Au2InSi3 (space group P-4m2); MACE-MPA-0 (machine-learned potential); formation energy per atom 0.18 eV per atom
CsHF (space group #12); PET-MAD-S 1.6 (machine-learned potential); K_0 14 GPa